Simulation summary

Compound & Space group & System & Method & Remark & Result \\
\hline
hexagonal Bi$_2$Si$_3$O$_9$ & P6$_3$/m & Re substituting for Si, site fraction 1/6 & GGA-PBEsol & doubtful: two programs disagree under PBEsol & largest on-site spin moment 0.436 μ_B \\
rhombohedral nickel oxide Ni$_5$O$_8$ & R-3m & - & HSE06 hybrid DFT & - & largest on-site spin moment 1.779 μ_B \\
orthorhombic rubidium uranium gold selenide RbUAuSe$_3$ & Cmcm & - & r2SCAN+SOC & - & largest on-site spin moment 2.043 μ_B \\
tetragonal barium copper tungsten oxide Ba$_2$CuWO$_6$ & I4/mmm & - & r2SCAN meta-GGA & - & largest on-site spin moment 0.711 μ_B \\
SrEuMg2Bi4 & Cmcm & - & r2SCAN meta-GGA & - & largest on-site spin moment 6.941 μ_B; mixing energy relative to EuMgBi$_2$ and SrMgBi$_2$ in the I4/mmm structure 1.994 meV per atom \\
rhombohedral Sb$_2$Se$_2$Te & R3m & Ni substituting for Sb (next to 3 Se and 3 Te), site fraction 1/14 & rVV10 & - & largest on-site spin moment 0.619 μ_B \\
tetragonal Ba-Ga compound Ba$_5$Ga & P4/mmm & Eu substituting for Ba (site 2 of 3), site fraction 1/20 & r2SCAN meta-GGA & - & largest on-site spin moment 7.019 μ_B \\
chalcopyrite-type CuPN$_2$ & - & Mo substituting for P, 10% Mo substitution & HSE06 hybrid DFT & doubtful: differences from other cells or methods may come from unequal k-meshes, smearings or other settings & largest on-site spin moment 0.569 μ_B \\
BaIrSbO6 & P312 & (11-20) surface, 10.6 Å film & r2SCAN+D3(BJ) & - & largest on-site spin moment 0.558 μ_B \\
Br6Li2U & P-31c, trigonal & - & rVV10+SOC & not the ground state & largest on-site spin moment 1.848 μ_B; magnitude of the largest atomic orbital magnetic moment 1.583 μ_B \\
spinel ZnGa$_2$O$_4$ & Fd-3m & Re substituting for Ga, 6.25% Re substitution & r2SCAN meta-GGA & doubtful & largest on-site spin moment 1.323 μ_B \\
orthorhombic FeGeOSe & Pca2$_1$ & - & vdW-DF-cx & not the ground state & largest on-site spin moment 3.490 μ_B \\
indium hafnium oxide In$_2$HfO$_5$ & - & (001)-oriented film, thickness: approx. 11 Å, indexing: ordered cell, substitution: V for outermost In & vdW-DF & - & largest on-site spin moment 1.904 μ_B \\
monoclinic barium zinc nickel oxide Ba$_3$Zn$_2$NiO$_6$ & C2 & - & OFR2 & - & largest on-site spin moment 1.490 μ_B \\
orthorhombic calcium manganese oxide Ca$_2$MnO$_4$ (010) & Pbam & d$_{slab}$ = 4.6 Å & r2SCAN meta-GGA & - & largest on-site spin moment 2.700 μ_B \\
triclinic scandium zinc vanadium oxide Sc$_2$ZnVO$_6$ & P1 & - & vdW-DF-C09 & - & largest on-site spin moment 0.881 μ_B \\